crystal & symmetry & case & method & remark & result \\
\hline
monoclinic Ca(OH)Cl·5H$_2$O & C2 & - & r²SCAN+D3 & - & calculated E$_g$^dir 4.97 eV \\
Tl3AsO4 & P63 & - & r2SCAN & - & calculated band gap 2.88 eV \\
orthorhombic lanthanum lutetium oxide & Pnma & no spin & r2SCAN & - & volumetric mass density 8.21 g/cm³; cohesive energy (E$_{coh}$) 7.14 eV atom⁻¹ \\
monoclinic Cs$_2$CuHg$_2$O$_4$ & P2$_1$/m & - & r²SCAN+rVV10 & - & volume 22.0 Å³ per atom \\
rhombohedral Ni$_3$O$_4$Rb$_2$ & R$\bar{3}$m & - & r²SCAN+rVV10 & - & volumetric mass density 4.97 g/cm³; formation energy ΔE$_{cp}$ relative to the most competing phases 10 meV per atom; cohesive energy (E$_{coh}$) 4.37 eV atom⁻¹ \\
LaMg3As3 & R3m & - & r²SCAN with spin-orbit coupling & - & r2SCAN Rashba coefficient α$_R$ at the CBM 0.05 eV Å; fraction of the CBM spin texture along a single axis (r2SCAN) 91 %; r²SCAN-calculated overall uniaxial share of spin polarisation at the conduction band edge 38 %; valley splitting at the valence band maximum (r2SCAN) 0.000 meV \\
BaMn2Bi2 & I4/mmm & - & r2SCAN & - & volumetric mass density 7.36 g/cm³; formation energy ΔE$_{cp}$ relative to the most competing phases -20 meV per atom; cohesive energy (E$_{coh}$) 3.16 eV atom⁻¹ \\
Ti3Cd4C2 & R-3m & no spin & r2SCAN & - & modulus of rigidity (G) 66 GPa; E 164 GPa \\
orthorhombic BaLu$_2$Te$_4$ & Cmcm & - & r²SCAN+rVV10 & - & total magnetic moment per atom 0.00 μB/atom \\
tetragonal rubidium hexaiodotellurate & P4/mnc & - & r²SCAN+rVV10 & - & total magnetic moment per atom 0.00 μB/atom \\
B1 Cu3 S3 & P6$_{3}$ & - & HSE06 & - & calculated band gap 2.48 eV \\
tetragonal Fe$_3$MnTa$_4$ & P4/mmm & - & r²SCAN with spin-orbit coupling in second variation & - & r2SCAN orbital moment on the atom with the largest magnetic moment 0.045 μB \\
rhombohedral Li$_3$Mn$_4$O$_7$ & R3 & - & r2SCAN & - & calculated band gap 0.44 eV \\
cubic LaMn$_4$Sb$_{12}$ & Im$\bar{3}$ & double counting: fixed, kelvin: 600 & PBEsol+DMFT at 600 K with a fixed double counting & - & proportion of states on the magnetic ions at the poorer edge of the DMFT band gap, defined as 0 if the gap is absent or set by a broad band 0.0 % \\
rhombohedral AgNdSe$_2$ & R$\bar{3}$m & - & HSE06 & 4f levels left out & calculated E$_g$^dir 2.69 eV \\
Ag1 F6 K1 Zn2 & P4/mmm & - & r2SCAN & - & volumetric mass density 5.02 g/cm³; formation energy ΔE$_{cp}$ relative to the most competing phases 17 meV per atom; cohesive energy (E$_{coh}$) 3.61 eV atom⁻¹ \\